Compound	Symmetry	Theory	Remark	Result
NbBa2TlO6	P4mm	DFT-HSE06	-	computed direct band gap 3.80 eV; mass density 7.35 g cm⁻³; E_compound − E_competing phases 13 meV atom⁻¹
Sm4O4BrCl3	P4mm	DFT-PBE	4f moments left out	net magnetic moment μ 0.00 Bohr magnetons per atom
lautite (CuAsS)	-	HSEsol	-	net magnetic moment μ 0.00 Bohr magnetons per atom
Hf2Tb3B10	P6/mmm	DFT-PBE	-	mass density 9.26 g cm⁻³; E_compound − E_competing phases 5 meV atom⁻¹; electronic density of states at the Fermi level N(E_F) 0.25 per eV per atom
Sr2HfReO6	I4/m	DFT-r2SCAN	-	computed direct band gap 1.31 eV
IrMgSr2O6	I4/m	DFT-r2SCAN	-	computed band gap 0.38 eV
OsSrLi3N3	R-3	a test of r2SCAN's magnetic order (no splitting calculated)	-	average altermagnetic spin splitting (HSE06) 0.000 eV
CsBa2Fe2F11	I4/mmm	r2SCAN+U	-	V/N 17.4 Å3/atom